{"formula": "orthorhombic VRhO₄", "sg": "Cmcm, No. 63", "case": "(011) surface", "xc": "r²SCAN", "surface energy [J m-2]": 1.27}
{"formula": "triclinic Al₆GaAuLa₈O₂₄", "sg": "P1̄, No. 2", "case": "(101̄) surface", "xc": "r²SCAN", "surface energy [J m-2]": 1.07}
{"formula": "orthorhombic BiLa₃O₄Se₃", "sg": "Amm2, No. 38", "case": "(013) surface", "xc": "r²SCAN", "surface energy [J m-2]": 0.70}
{"formula": "monoclinic Cu₅S₃", "sg": "C2/m, No. 12", "case": "(001) surface", "xc": "GGA-PBEsol", "surface energy [J m-2]": 0.27}